crystal; space group; case; functional; remark; volume per atom [Å³ per atom]
Nb8Cd; I4/mmm, tetragonal; -; DFT-PBEsol; -; 17.8
Ta3Ni4; I4/mmm; -0.8% biaxial strain in the (110) plane; EAM (force field); doubtful: it relaxed to a cell whose proportions differ from the given one's by over 8%; 13.4
ZrMo3S2Te6; P3m1, trigonal; -; rev-vdW-DF2; -; 23.9
Sn3Si2; R-3m, rhombohedral; -; vdW-DF-C09; -; 29.2
Bi2RuFeO6; R-3m; -; DFT-r2SCAN; -; 12.9
Zr3PtS8; P-3m1, trigonal; -; vdW-DF2; -; 23.9
Cd5HgS3Te3; Cm; -; Stillinger-Weber (force field); -; 29.1
SrMnGa3; Pm-3m, cubic; -; DFT-HSE06; -; 22.3
FeMn3Ni3; R3m; +1.6% uniaxial strain along [0001]; DFT-PBEsol; -; 10.4
Ni3Sb2; Ibam; -; MACE-MPA-0 (machine-learned potential); -; 16.1
LiNbCl6; R-3, rhombohedral; -; DFT-PBEsol; -; 23.2
Ga2AsSb; Aem2; -; DFT-r2SCAN; -; 25.7
La3Ru2Ge3; C2/m, monoclinic; +2% biaxial strain parallel to (010); DFT-r2SCAN; -; 24.4
PtCo3Al4; Im-3m, cubic; -; MACE-MPA-0 (machine-learned potential); -; 12.4
Co4NiVS8; R3m; +1% biaxial strain in the (0001) plane; DFT-PBEsol; -; 14.3
Mg2SnSiN4; I-4; -3% biaxial strain in the (001) plane; DFT-r2SCAN; -; 11.9
VMo8; I4/mmm, tetragonal; +1.6% biaxial strain parallel to (001); DFT-PBEsol; -; 15.4
TlNO2; P3121, trigonal; +2.4% biaxial strain parallel to (0001); MACE-MPA-0 (machine-learned potential); -; 18.5
Ba2Pd3P3; Immm, orthorhombic; -; DFT-PBEsol; -; 20.0
BaPb3; Pm-3m, cubic; -; DFT (LDA); -; 30.7
Mg4ZnSSe4; P1, triclinic; -1% [001] uniaxial strain; PET-MAD-S 1.6+D3(BJ) (machine-learned potential); -; 24.3
Y4SnSbS2; P2/m; -2.4% biaxial strain in the (010) plane; DFT-HSE06; -; 24.6
SmNiRuGe2; I-4m2, tetragonal; external pressure of 3 GPa; DFT-PBEsol; -; 16.6
BaPd2Te4; P21/m; -; DFT-PBEsol; -; 30.0